Calculated properties

At the hybrid DFT (HSE06) level, LiGeReO6 (P312, No. 149) shows a calculated min. direct gap of 2.86 eV.